WPt2 (Immm) / DFT-PBEsol (remark: not checked against measurements) / product ρλ of resistivity and mean free path (constant mean free path, along a): 4.97 ×10⁻¹⁶ Ω m² / product ρλ of resistivity and mean free path (constant mean free path, along b): 11.4 ×10⁻¹⁶ Ω m² / product ρλ of resistivity and mean free path (constant mean free path, along c): 18.3 ×10⁻¹⁶ Ω m² / product ρλ of resistivity and mean free path (constant mean free path, averaged over directions): 8.73 ×10⁻¹⁶ Ω m²